Simulation summary

formula, space group, system, functional, result, experiment
tetragonal NiMo, P4/mmm, +0.8% (001) biaxial strain, DFT (LDA), lowest optical phonon at the zone centre (negative if imaginary) 183.2 cm⁻¹, -
wurtzite CdSe, P63mc, "uniaxial [0001] strain of +3%, laterally clamped", DFT (PBEsol), lowest optical phonon at the zone centre (negative if imaginary) 36.74 cm⁻¹, -
ThO2, Fm-3m, "+2% biaxial strain in the (001) plane, other dimensions held", DFT (PBEsol), lowest optical phonon at the zone centre (negative if imaginary) 248.6 cm⁻¹; mean electronic relative permittivity 4.858; long-wavelength refractive index (mean over directions) 2.204; birefringence (extraordinary less ordinary index) -0.022, "unstrained ThO2 (Fm-3m): electronic permittivity = 4.3 (square of refractive index above lattice frequencies); unstrained ThO2 (thorianite, Fm-3m): refractive index = 2.2 (at 589 nm)"
cubic OsSi, Pm-3m, [110]–[001] shear strain: +4.5%, DFT (PBEsol), lowest optical phonon at the zone centre (negative if imaginary) 192.2 cm⁻¹, -
SiGe, P3m1, -0.8% biaxial strain in the (0001) plane, DFT (PBE), lowest optical phonon at the zone centre (negative if imaginary) 55.52 cm⁻¹, -
orthorhombic NiPdIrFe, Pmmm, -, MACE-MPA-0 (machine-learned potential), lowest optical phonon at the zone centre (negative if imaginary) 116.7 cm⁻¹, -
trigonal Al2NP, P3m1, -1.5% (10-10) biaxial strain, MACE-MPA-0 (machine-learned potential), lowest optical phonon at the zone centre (negative if imaginary) 160.4 cm⁻¹, -
cubic Na3P, Fm-3m, -, DFT (PBEsol), lowest optical phonon at the zone centre (negative if imaginary) 112.1 cm⁻¹, -